## double perovskite NbScBa2O6
PBE results
average volume per atom: 14.3 Å3/atom

## CuAu-ordered GaAlN2
PBE results
average volume per atom: 11.2 Å3/atom